DFT results

| Crystal | System | Functional | Remark | Result |
|---|---|---|---|---|
| a shorted capacitor of wurtzite Al0.75Sc0.25N (0001) between Zr-ended ZrB2(0001) electrodes | 8 cation planes thick, ordered alloy with zigzag chains of the rarer cation, AlB2-type ZrB2 strained to fit the film, abrupt single-domain model, at the interface that the polarization points toward | r2SCAN+rVV10 | not checked against measurements | areal density of contacts from the film's Sc to the electrode's Zr 8.4 per nm²; shortest length of contacts from the film's Sc to the electrode's Zr 3.23 Å; mean length of contacts from the film's Sc to the electrode's Zr 3.23 Å |
| zincite (ZnO) | Cu$_{\mathrm{Zn}}$–F$_{\mathrm{O}}$ center, charge +1, spin 1/2, about Cs symmetry, nucleus: F with 3 Zn at 2.10 to 2.12 Å, part of the defect, 2.48 Å from the atom with the most spin | DD-PBE0 on HSE06 geometries | - | isotropic ¹⁹F hyperfine coupling a -14.3 MHz; axial ¹⁹F hyperfine coupling b (A∥ = a + 2b) 2.93 MHz; net spin on the atom (in its Voronoi cell) -0.002 electrons |
| (2×1) Si$_{0.5}$Ge$_{0.5}$(100) with one hydrogen atom chemisorbed on each atom of the surface dimers | etch step (*GeH)(*Si)2SiH + HF(g) → (*Si)2SiHF + *GeH2 (HF breaking the Si-Ge dimer bond), at the Si that starts bonded to H at 1.49, Si at 2.35, Si at 2.36 and Ge at 2.46 Å, whose 2.46 Å bond breaks, 1.22 nm² cell | r2SCAN+rVV10 | one random arrangement of the alloy | zero-point correction to the activation barrier (from the adsorbed state) -0.06 eV; zero-point correction to the transition-state energy (relative to the separated reactants) -0.02 eV; zero-point correction to the adsorption energy before reaction 0.04 eV; zero-point correction to the reaction energy (from the separated reactants to the product) 0.03 eV |
| RhF$_6$ + 3/4 Si$_2$H$_6$ → Rh + 3/2 SiF$_4$ + 9/4 H$_2$ (solid Rh, all other species gaseous) | - | ωB97M(2) with measured sublimation enthalpies | the same calculation in ωB97M-V missed its lab check | reaction enthalpy at 298 K -17.90 eV |
| hydroxylated monoclinic-phase HfO$_2$ ($\bar{1}$11), OH site density 2.3 per nm² terminal plus 2.3 per nm² bridging | reaction O-HfCl3* + H2O → O-HfCl2(OH)* + HCl (co-reactant's ligand exchange; following O-H* + HfCl4 → O-HfCl3* + HCl; the grafted Hf is bonded to two O and one OH of the surface), 1.31 nm² cell | ωB97M-V//r2SCAN+rVV10 | not checked against measurements | adsorption energy before reaction (negative if bound) -1.45 eV; reaction energy (from the separated reactants to the separated products) -0.14 eV |
| O vacancy close to the Ge(001)/Al$_2$O$_3$ interface | 3.4 Å into the amorphous Al2O3 from interface 2, the lower (001) face of Ge against Al2O3, at a site bonded to 3 Al | HSE06 | one site in one model; one charge is only metastable; a nearby site is lower; a lower state of another sort isn't counted; includes a wider rearrangement of the stack; not converged with the cell's size; this method missed its lab check | transition level above valence band of Ge (+1/0) 0.78 eV; transition level below conduction band of Ge (+1/0) -0.11 eV; transition level above valence band of amorphous Al2O3 (+1/0) 3.04 eV; transition level below conduction band of amorphous Al2O3 (+1/0) 2.40 eV |
| bare Si(100), with buckled dimers (p(2×2)) | C atom (bonded to F and 2 C, and to Si of the surface; one of 2 alike) of intact adsorbed hexafluorobutadiene, coverage 0.85 per nm² | r2SCAN+rVV10 | - | bond length C-F 1.37 Å; shortest bond length C-C 1.57 Å; longest bond length C-C 1.62 Å; bond length C-Si (to the surface) 2.02 Å; height above the adsorbate-free surface's top heavy atom 1.3 Å |
| cleavage of hydrogen from surface-bound CH$_3$N, with CH$_2$N and H both staying adsorbed, on RuAl(100) terminated by aluminum | - | r2SCAN+rVV10//rev-vdW-DF2 | the same calculation in rev-vdW-DF2 missed its lab check | activation barrier from the adsorbed reactant 0.72 eV |
| pristine (010) facet of Pnma NiSi (smallest lattice constant b) | surface Ni atom (bonded to 6 Si; 2.0 Å below the surface's top heavy atom; one of 4 alike) | RPBE ΔSCF on r2SCAN+rVV10 geometries | its lab check passed, but had no case like this; the thin slab distorts; the surface is metastable, as it has a lower form | core-level Ni 2p3/2 binding-energy shift (relative to the substrate's own line) -0.17 eV |
| B segregated to the coincidence interface between Rh(111) and TiN(001) | one solute atom per 1.00 nm², matched at 16:11 surface cells, rotated by 4.3°, TiN strained by 2.4% and -0.8% | PBEsol | not checked against measurements; an idealized interface, with no sites tried inside the TiN | segregation energy from an interstitial site in bulk Rh (negative if bound) (most stable site) -1.21 eV |
| CCC* → C2* + C* on Si-terminated NbSi$_2$(10$\bar{1}$2) | - | harmonic transition-state theory on rev-vdW-DF2 | this method missed its lab check on barriers; the surface itself rearranges; the saddle has no imaginary mode on a rigid slab; the barrier may be too low, as DFT didn't follow the whole path | log10 of the forward rate constant in s⁻¹ (200 °C) -8.3; log10 of the forward rate constant in s⁻¹ (300 °C) -4.6; log10 of the forward rate constant in s⁻¹ (400 °C) -2.0 |
| dissociation of adsorbed BH$_2$Br into adsorbed BH$_2$ and Br on Mo(111) | - | optB88-vdW//rev-vdW-DF2 | the same calculation in rev-vdW-DF2 missed its lab check; no saddle, as the path falls straight to the products; a reactant or product has no intact minimum | energy of the proposed path's top relative to the gas-phase reactant -2.29 eV |
| gaseous BBr2(py) | name: dibromo(pyridine)boron | ωB97M-V//ωB97X-D3(BJ) | not checked against measurements | adiabatic ionization energy 6.03 eV |
| amorphous SiO$_2$ surface bearing 4.1 OH groups per nm² | reaction O-H* + Ru(cymene)(chd) → O-Ru(cymene)(chd·H)* (Ru(cymene)(chd) = (1,3-cyclohexadiene)(p-cymene)ruthenium) at a full inhibitor layer of bis(dimethylamino)dimethylsilane (bound by SiMe2(NMe2)2 + H* → SiC4H12N* + C2H7N; 2.1 per nm²), 1.45 nm² cell, gas at 10 Pa | transition-state theory on rev-vdW-DF2//r2SCAN+rVV10 | not checked against measurements; an unconfirmed saddle; one patch of a glass that a learned potential made; the slab has a lower form; with estimated vibrations | Arrhenius activation energy of the reaction from the adsorbed state (250 °C) 1.90 eV; log10 of the rate constant of the reaction from the adsorbed state in s⁻¹ (250 °C) -6.3; log10 of the reverse rate constant in s⁻¹ (250 °C) 11.6; log10 of the forward rate per site in s⁻¹, ignoring the reverse reaction (250 °C) -15.2 |
| bare Ru(0001) | (2,4-dimethylpentadienyl)(ethylcyclopentadienyl)ruthenium adsorbed on a full inhibitor layer of pyridine (bound by pyridine → pyridine*; 2.5 per nm²), 1.57 nm² cell | transition-state theory on optB88-vdW//r2SCAN+rVV10 | not checked against measurements; with estimated vibrations | Arrhenius activation energy of molecular desorption (250 °C) 0.88 eV; log10 of the rate constant of molecular desorption in s⁻¹ (150 °C) 8.4; log10 of the rate constant of molecular desorption in s⁻¹ (250 °C) 10.4; log10 of the rate constant of molecular desorption in s⁻¹ (350 °C) 11.8 |
| Si-terminated bare CoSi$_2$(111) surface (outermost trilayer Si-Co-Si) | N atom (bonded to 2 H and C, and to Si of the surface) of intact adsorbed aniline, coverage 0.91 per nm² | RPBE ΔSCF on r2SCAN+rVV10 geometries | its lab check passed, but had no case like this | core-level N 1s binding energy (from the Fermi level, calibrated to one measured line) 400.96 eV |